First-principles data

* hexagonal VSi$_2$ (vanadium disilicide) in P6$_2$22, #180, substitutional Ti on the vanadium site (Ti$_\text{V}$): r2SCAN (remark: not checked against measurements) formation energy above that of the most favorable Ti site, at the V-rich extreme where the formation energy of a native defect falls to zero 0.15 eV, formation energy above that of the most favorable Ti site, at the Si-rich extreme where the formation energy of a native defect falls to zero 0.00 eV, formation energy relative to the most stable Ti site, at the midpoint of the chemical potential range 0.00 eV